Calculated properties

When the neutral Va(V) defect (next to 1 Ti and 7 V) in TiV7 [No. 166] (Ti-rich limit, 32-atom supercell) is calculated with SOGGA (remark: doubtful: it includes the strain energy of another functional's geometry), the energy of formation is 2.41 eV.

We ran HSEsol on Sr2NiGe [No. 160] and found that its calculated energy gap is 0.00 eV.